First-principles data

The reaction Mo(CO)6 → Mo(CO)5* + CO at a full inhibitor layer of butyltrihydroxysilane (bound by Si(nBu)(OH)3 + NH2* → SiC4H11O3* + NH3; 3.4 per nm²) on amorphous Si3N4 with 4.3 NH2 and 4.3 NH per nm² (1.16 nm² cell) was studied in optB88-vdW//r²SCAN+rVV10 (remark: not checked against measurements; from a constrained structure, not a true saddle; its edge-sharing tetrahedra may be unusually reactive; one patch of a glass that a learned potential made; the slab has a lower form), where its transition-state energy relative to the separated reactants equals 3.65 eV, its energy barrier with respect to the adsorbed state equals 4.35 eV and its transition-state energy difference between the inhibited and uninhibited surfaces (inhibited − uninhibited, each at its best site) equals 3.23 eV.

The reaction Mo(CO)6 → Mo(CO)5* + CO at a full inhibitor layer of 2,2,6,6-tetramethyl-3,5-heptanedione (enol) (bound by Hthd + OH* → C11H19O2* + H2O; 1.4 per nm²) on amorphous SiO<sub>2</sub> with 4.1 OH/nm² (A = 1.45 nm² per cell) was studied in HSE06-D3(BJ)//r²SCAN+rVV10 (remark: not checked against measurements; an unconfirmed saddle; one patch of a glass that a learned potential made; the reference layer relaxed to a lower form; the slab has a lower form), where its transition-state energy relative to the separated reactants equals 1.26 eV, its energy barrier with respect to the adsorbed state equals 1.86 eV and its transition-state energy difference between the inhibited and uninhibited surfaces (inhibited − uninhibited, each at its best site) equals 1.01 eV.

The reaction Al-O + NH3 → Al-NH2 + H-O of one molecule with one Al-O bond in amorphous HfAl2O5 (at one 1.8 Å bond picked for a low transition state, with the attacked Al bonded to 4 O, and the leaving O to 3 Al at angles of 120° and 131° to the bond) was studied in r²SCAN on r²SCAN+rVV10 geometries (remark: barely checked against measurements; a learned potential made the glass; other bonds change too; probably about 0.2 eV too low, to judge by coupled cluster on molecules; the search is unsure in glasses with a metal; includes a lasting rearrangement of the glass), where its relative TS energy ΔE<sub>TS</sub> (w.r.t. the gas-phase reactant and guest-free glass) equals 0.89 eV.

The reaction MoF6 → MoF5* + F* at a full inhibitor layer of 3-hexyne (bound by hexyne → C6H9* + ½ H2; 2.8 per nm²), less one molecule per cell, on bare (100) face of TiN (A = 1.78 nm² per cell) was studied in optB88-vdW//r²SCAN+rVV10 (remark: not checked against measurements; an unconfirmed saddle; its electronic state is in doubt), where its transition-state energy relative to the separated reactants equals -3.95 eV, its energy barrier with respect to the adsorbed state equals 0.43 eV and its transition-state energy difference between the inhibited and uninhibited surfaces (inhibited − uninhibited, each at its best site) equals 0.01 eV.

The reaction Si-O + HBr → Si-Br + H-O of one molecule with one Si-O bond in porous low-k organosilicate glass (SiCOH) with two methyl groups per three Si atoms (simulated as Si<sub>27</sub>C<sub>18</sub>O<sub>45</sub>H<sub>54</sub>) (3 typical bonds, averaged) was studied in r²SCAN+rVV10 (remark: barely checked against measurements; the glass is a bond-switching model; probably about 0.2 eV too low, to judge by coupled cluster on molecules), where its relative TS energy ΔE<sub>TS</sub> (w.r.t. the gas-phase reactant and guest-free glass) equals 1.18 eV and its transition-state energy above the molecule's lowest state beside the bond equals 1.53 eV.

The reaction Ru(EtCp)(NC4H4) → Ru(EtCp)* + NC4H4* (Ru(EtCp)(NC4H4) = (ethylcyclopentadienyl)(pyrrolyl)ruthenium) on bare Mo(110) (1.12 nm² cell) was studied in RPBE//r²SCAN+rVV10 (remark: r2SCAN+rVV10 missed its lab check on barriers; a higher saddle may lie on the way), where its transition-state energy relative to the separated reactants equals -1.51 eV.

The reaction O-H* + MoO2Cl2 → O-MoO2Cl* + HCl at a full inhibitor layer of bis(dimethylamino)dimethylsilane (bound by SiMe2(NMe2)2 + H* → SiC4H12N* + C2H7N; 3.1 per nm²), less one molecule per cell, on amorphous Ta<sub>2</sub>O<sub>5</sub> with 4.7 OH/nm² (A = 1.27 nm² per cell) was studied in optB88-vdW//r²SCAN+rVV10 (remark: not checked against measurements; one patch of a glass that a learned potential made; the slab has a lower form), where its transition-state energy relative to the separated reactants equals -0.15 eV, its energy barrier with respect to the adsorbed state equals 0.42 eV, its transition-state energy difference between the inhibited and uninhibited surfaces (inhibited − uninhibited, each at its best site) equals 1.10 eV, its ΔE<sub>rxn</sub> (separated reactants → adsorbed products) equals -0.64 eV and its reaction energy from the separated reactants to the separated products equals -0.33 eV.

Within rev-vdW-DF2//r²SCAN+rVV10, the reaction [C6H5O]* + MoCl5 → Cl* + [C6H5O]MoCl4 at a full inhibitor layer of phenol (bound by phenol + OH* → C6H5O* + H2O; 3.6 per nm²), less one molecule per cell, on amorphous Al2O3 with 7.2 OH per nm² (1.11 nm² cell) (remark: not checked against measurements; from a constrained structure, not a true saddle; one patch of a glass that a learned potential made; the products lie above the transition state; the slab has a lower form) is found to have a transition-state energy relative to the separated reactants of -0.16 eV.